First-principles data

(111) cleavage with P replacing Rh atoms at the fracture plane in rhodium (Fm3̄m, #225) (4.0 P per nm² or 1 per 4 primitive cells of the plane, neutral cell, cut between atomic planes 2.19 Å apart) was studied in r2SCAN (remark: not checked against measurements), where its Griffith work of fracture after relaxation (both fracture surfaces together) equals 3.68 J m-2.
Mode I cleavage on (112̄0) in cobalt (P6₃/mmc, #194) (cut between atomic planes 1.23 Å apart) was studied in r²SCAN on rescaled PBEsol geometries (remark: not checked against measurements), where its work of cleavage into two relaxed (1×1) surfaces equals 4.92 J m-2, its unrelaxed work of separation (both surfaces combined) equals 5.12 J m-2 and its ideal cleavage strength (rigid separation, estimated at the opening where the PBEsol stress peaks) equals 29.6 GPa.
Within PBEsol on rescaled r²SCAN geometries, cleavage on the (111) plane of NiGa (Pm-3m) (with a stepped cut in a cell of 4.07 × 7.05 Å) (remark: not checked against measurements) is found to have an ideal work of separation to form two relaxed surfaces in the most favorable configuration found with r2SCAN of 3.09 J m-2.
Cleavage through a sheet of Pb on Ru sites in the (0001) plane of Ru (P63/mmc) (3.95 Pb per nm² or 1 per 4 primitive cells of the plane, neutral cell, cut between atomic planes 2.13 Å apart) was studied in RPBE on rescaled r²SCAN geometries (remark: not checked against measurements; may be of another magnetic state), where its Griffith work of fracture after relaxation (both fracture surfaces together) equals 2.74 J m-2.
Within r²SCAN+rVV10 on r²SCAN geometries, mode I cleavage on (310) in silicon (Fd3̄m, #227) (with a stepped cut in a cell of 10.18 × 10.18 Å at 115°) (remark: not checked against measurements) is found to have an ideal work of separation to form two relaxed surfaces in the most favorable configuration found with r2SCAN of 3.56 J m-2.